Calculated properties

Calculations on NaLiTeSe3 (No. 11) with r2SCAN+rVV10 yield an effective mass of electrons along the crystallographic b axis of 0.12 m₀, an electron effective mass at 4° from the c axis of 0.36 m₀ and a conduction-band effective mass 4° off the bc-plane normal of 0.65 m₀.
With r2SCAN+rVV10, we obtain for K3Pd3As2 (No. 166) a ΔHf of -0.5 eV per atom.
With r2SCAN with spin–orbit coupling, we obtain for 4H-SnSe2 a spin splitting ΔEVB of 1 meV, a conduction-band spin splitting of 0.00 meV and a spin-splitting coefficient αCB of 0.16 eV Å.
With DFT-r2SCAN, we obtain for ScZr2Rh (No. 71) a N(EF) of 0.80 per eV per atom.